Computed values

Within rev-vdW-DF2 on r²SCAN+rVV10 geometries, the reaction Si-Si + H2 → Si-H + H-Si of one molecule with one Si-Si bond in hydrogenated amorphous silicon carbide (SiC:H) with 42% H (modelled as Si40C44H60) (at one 2.28 Å bond picked as typical, with the attacked Si bonded to 2 C and 2 Si, and the leaving Si to 3 C and 1 Si at angles of 103°, 112° and 117° to the bond) (remark: barely checked against measurements; the glass is a bond-switching model; other bonds change too; probably about 0.2 eV too low, to judge by coupled cluster on molecules; leaves out any barrier to the bond's final parting) is found to have a barrier height ΔE‡ relative to the infinitely separated molecule and glass of 2.55 eV and an energy barrier relative to the most stable pre-reaction complex at the bond of 2.39 eV.